Calculated properties

Task: estimate the r2SCAN on HSE06 geometries result for the (Ga_Si–Ga_Si) defect complex in 4H-silicon carbide (4H polytype, charge -1, spin 1/2, on the hexagonal site of Si and the hexagonal site of Si, about Cs symmetry, nucleus: C with 4 Si at 1.87 to 1.89 Å, 2.99 Å from the atom with the most spin, mean of 2 alike) (remark: in a test radical the isotropic part was over 25% off the all-electron value).
Answer: A_iso(¹³C) 4.56 MHz and dipolar part of the ¹³C hyperfine interaction, (A∥ − A_iso)/2 3.14 MHz

Q: What does PBEsol on HSE06 geometries give for Nb_C in diamond (carbon) (charge -1, spin 1, about Td symmetry, nucleus: C with 4 C at 1.52 to 1.55 Å, 3.94 Å from the atom with the most spin, mean of 12 alike)?
A: The A_iso(¹³C) is 0.72 MHz, the dipolar part of the ¹³C hyperfine interaction, (A∥ − A_iso)/2 is 0.44 MHz and the spin-up minus spin-down electron count in the atom's Voronoi cell is 0.005 electrons.